Simulation summary

When the gas-phase fragmentation AsOBr<sub>3</sub>⁺ → AsOBr<sub>2</sub>⁺ + Br with rearrangement of the fragment ion is calculated with ωB97M-V//ωB97X-D3(BJ) (remark: not checked against measurements), the dissociation energy at 0 K is 0.88 eV.
We ran ωB97M-V//ωB97X-D3(BJ) on the dissociation of La(OH)<sub>3</sub>⁺ into La(OH)<sub>2</sub>⁺ and OH in the gas phase (remark: not checked against measurements) and found that its dissociation energy at 0 K is 0.95 eV.
When the gas-phase fragmentation [CF3OCHF2]⁻ (weakly associated fragments) → [CF3O]⁻ + CHF2 (parent molecule: difluoromethyl trifluoromethyl ether) is calculated with ωB97M-V//ωB97X-D3(BJ) (remark: not checked against measurements), the dissociation energy at 0 K is 0.50 eV.
We ran ωB97M-V//ωB97X-D3(BJ) on GeCl<sub>3</sub>(NCO)⁻(g) → GeCl<sub>3</sub>⁻(g) + NCO(g) (remark: not checked against measurements) and found that its dissociation energy at 0 K is 1.91 eV.
We ran ωB97M-V//ωB97X-D3(BJ) on bond cleavage in isolated Co(CO)<sub>3</sub>(NO)⁻ giving Co(CO)<sub>3</sub> + NO⁻ (remark: not checked against measurements; spin-contaminated) and found that its dissociation energy at 0 K is 2.59 eV.
We ran ωB97M-V//ωB97X-D3(BJ) on the dissociation of BH<sub>2</sub>(OH)⁺ into BH<sub>2</sub>⁺ and OH in the gas phase (remark: not checked against measurements) and found that its dissociation energy at 0 K is 3.74 eV.
When the gas-phase dissociation GeCl4(PMe3)⁻ → GeCl3(PMe3) + Cl⁻ is calculated with ωB97M-V//ωB97X-D3(BJ) (remark: not checked against measurements), the dissociation energy at 0 K is 1.42 eV.
When the gas-phase dissociation ZrMeCl3⁺ → ZrMeCl2⁺ + Cl is calculated with ωB97M-V//ωB97X-D3(BJ) (remark: not checked against measurements), the dissociation energy at 0 K is 2.76 eV.
We ran ωB97M-V//ωB97X-D3(BJ) on the gas-phase dissociation WCl4Br⁻ → WCl3Br⁻ + Cl (remark: not checked against measurements; far from the other functionals) and found that its dissociation energy at 0 K is 3.91 eV.
We ran ωB97M-V//ωB97X-D3(BJ) on the gas-phase release of a singly charged hydrogen cation from CH<sub>3</sub>CHF⁺ to form CH<sub>3</sub>CF (parent molecule: 1-fluoroethyl radical) (remark: not checked against measurements) and found that its dissociation energy at 0 K is 9.35 eV.
When the gas-phase dissociation MoFCl⁺ → MoCl + F⁺ is calculated with ωB97M-V//ωB97X-D3(BJ) (remark: not checked against measurements), the dissociation energy at 0 K is 13.79 eV.
When anion dissociation (N<sub>2</sub>O⁻ → N<sub>2</sub> + O⁻, gas phase) (parent molecule: nitrous oxide) is calculated with ωB97M-V//ωB97X-D3(BJ) (remark: not checked against measurements; the ion is at best metastable), the dissociation energy at 0 K is 0.10 eV.
When anion dissociation (Ir(O)H⁻ → IrO + H⁻, gas phase) is calculated with ωB97M-V//ωB97X-D3(BJ) (remark: not checked against measurements; a ground state's spin is unsure), the dissociation energy at 0 K is 4.28 eV.
When the gas-phase dissociation SnMeF⁻ → SnMe⁻ + F is calculated with ωB97M-V//ωB97X-D3(BJ) (remark: not checked against measurements), the dissociation energy at 0 K is 5.14 eV.
When the gas-phase dissociation HfCpF⁺ → HfCp⁺ + F is calculated with ωB97M-V//ωB97X-D3(BJ) (remark: not checked against measurements; a ground state's spin is unsure; spin-contaminated), the dissociation energy at 0 K is 6.38 eV.
When C<sub>2</sub>F<sub>5</sub>CH<sub>2</sub>OH⁺ → CH<sub>2</sub>OH⁺ + C<sub>2</sub>F<sub>5</sub> (gas phase) (parent molecule: 2,2,3,3,3-pentafluoro-1-propanol) is calculated with ωB97M-V//ωB97X-D3(BJ) (remark: not checked against measurements), the dissociation energy at 0 K is 0.60 eV.
When the gas-phase dissociation GaCl2(OSiH3)⁺ → GaCl2 + SiH3O⁺ (rearranged) is calculated with ωB97M-V//ωB97X-D3(BJ) (remark: not checked against measurements), the dissociation energy at 0 K is 0.14 eV.
We ran ωB97M-V//ωB97X-D3(BJ) on the gas-phase dissociation nOctSH⁻ (in loosely held pieces) → CH2CH2CH2CH2CH2CH2SH + C2H5⁻ (parent molecule: 1-octanethiol) (remark: not checked against measurements; the ion is at best metastable) and found that its dissociation energy at 0 K is 3.48 eV.
When the gas-phase dissociation InCl2(OtBu)⁺ → InCl(OtBu)⁺ + Cl is calculated with ωB97M-V//ωB97X-D3(BJ) (remark: not checked against measurements; the ion is at best metastable), the dissociation energy at 0 K is 1.99 eV.
When the gas-phase dissociation GaF3(NHMe2)⁻ (in loosely held pieces) → GaF2(NHMe2)⁻ (as loosely held pieces) + F is calculated with ωB97M-V//ωB97X-D3(BJ) (remark: not checked against measurements), the dissociation energy at 0 K is 3.91 eV.
When the gas-phase dissociation SiCl3(OSiMe3)⁻ → SiCl3 + OSiMe3⁻ is calculated with ωB97M-V//ωB97X-D3(BJ) (remark: not checked against measurements), the dissociation energy at 0 K is 3.35 eV.
When the gas-phase dissociation W(vinyl)F5⁺ (rearranged) → WF5⁺ + C2H3 is calculated with ωB97M-V//ωB97X-D3(BJ) (remark: not checked against measurements), the dissociation energy at 0 K is 2.23 eV.
When anion dissociation (CrOF<sub>4</sub>⁻ → CrOF<sub>3</sub> + F⁻, gas phase) is calculated with ωB97M-V//ωB97X-D3(BJ) (remark: not checked against measurements; the double hybrid and the other functionals disagree), the dissociation energy at 0 K is 3.78 eV.
We ran ωB97M-V//ωB97X-D3(BJ) on the gas-phase release of a singly charged bromine cation from CH<sub>2</sub>ClBr⁺ to form CH<sub>2</sub>Cl (remark: not checked against measurements) and found that its dissociation energy at 0 K is 3.92 eV.